MgFe<sub>4</sub>P<sub>12</sub> (Im-3) by DFT (r2SCAN) -> permittivity at 633 nm (ε1) 18, permittivity at 633 nm (ε2) 8.6
Ca6Si5N2 (Pmmn) by DFT (r2SCAN) -> permittivity at 633 nm (ε1) 11, permittivity at 633 nm (ε2) 6.2
La<sub>2</sub>NiSn<sub>2</sub> (C2/m) by DFT (r2SCAN) -> permittivity at 633 nm (ε1) 4.5, permittivity at 633 nm (ε2) 15
YRh<sub>3</sub>Sn<sub>2</sub> (P6/mmm) by DFT (r2SCAN) -> permittivity at 633 nm (ε1) -7.0, permittivity at 633 nm (ε2) 11
SrGe (Cmcm) by DFT (r2SCAN) -> permittivity at 633 nm (ε1) 12, permittivity at 633 nm (ε2) 11
FeNbN (P4/nmm) by DFT (r2SCAN) -> permittivity at 633 nm (ε1) 3.4, permittivity at 633 nm (ε2) 19
Sr<sub>2</sub>Zn<sub>3</sub>Si (Fmmm) by DFT (r2SCAN) -> permittivity at 633 nm (ε1) -10, permittivity at 633 nm (ε2) 11
MgTa<sub>6</sub>C<sub>3</sub>S<sub>6</sub> (C2/m) by DFT (r2SCAN) -> permittivity at 633 nm (ε1) 7.0, permittivity at 633 nm (ε2) 3.3
BaNi2Si2 (I4/mmm) by DFT (r2SCAN) -> permittivity at 633 nm (ε1) -6.9, permittivity at 633 nm (ε2) 8.8
Y6SnTe3Se2 (C2/m) by r2SCAN+rVV10 -> permittivity at 633 nm (ε1) 3.4, permittivity at 633 nm (ε2) 6.3
Ti3Co2Ga (P4/mmm) by DFT (r2SCAN) -> permittivity at 633 nm (ε1) 10, permittivity at 633 nm (ε2) 21
Ca<sub>2</sub>MgAg<sub>4</sub>Ga<sub>3</sub> (P-4m2) by DFT (r2SCAN) -> permittivity at 633 nm (ε1) -16, permittivity at 633 nm (ε2) 8.9
Hf<sub>2</sub>Mn<sub>3</sub>Al (P6<sub>3</sub>/mmc) by DFT (r2SCAN) -> permittivity at 633 nm (ε1) 0.43, permittivity at 633 nm (ε2) 24
Ni<sub>3</sub>Zn<sub>3</sub>Ge (R-3m) by DFT (r2SCAN) -> permittivity at 633 nm (ε1) -6.9, permittivity at 633 nm (ε2) 12
SrCa2ZnN (P4/mmm) by r2SCAN+rVV10 -> permittivity at 633 nm (ε1) 3.4, permittivity at 633 nm (ε2) 4.6
NbRhAuZn (P4mm) by DFT (r2SCAN) -> permittivity at 633 nm (ε1) -6.3, permittivity at 633 nm (ε2) 24
Ba<sub>2</sub>Zn<sub>3</sub>Sb<sub>2</sub>O<sub>2</sub> (I4/mmm) by DFT (r2SCAN) -> permittivity at 633 nm (ε1) 13, permittivity at 633 nm (ε2) 2.3
Y<sub>4</sub>PtAuSe<sub>2</sub> (P2/m) by r2SCAN+rVV10 -> permittivity at 633 nm (ε1) 0.28, permittivity at 633 nm (ε2) 6.5
MgSc<sub>2</sub>Hf<sub>3</sub>N<sub>6</sub> (C2/m) by DFT (r2SCAN) -> permittivity at 633 nm (ε1) -1.5, permittivity at 633 nm (ε2) 0.93
Ca<sub>2</sub>Rh<sub>4</sub>ZnAs<sub>3</sub> (P-4m2) by DFT (r2SCAN) -> permittivity at 633 nm (ε1) -4.0, permittivity at 633 nm (ε2) 17
Ca2TiPt3Ge4 (P-4m2) by DFT (r2SCAN) -> permittivity at 633 nm (ε1) -1.8, permittivity at 633 nm (ε2) 22
Pt3Sn2Ge2 (C2/m) by DFT (r2SCAN) -> permittivity at 633 nm (ε1) -9.4, permittivity at 633 nm (ε2) 23
LaMgAgZn (F-43m) by DFT (r2SCAN) -> permittivity at 633 nm (ε1) -10, permittivity at 633 nm (ε2) 16
La<sub>5</sub>RuSn<sub>3</sub> (P6<sub>3</sub>/mcm) by DFT (r2SCAN) -> permittivity at 633 nm (ε1) 3.5, permittivity at 633 nm (ε2) 18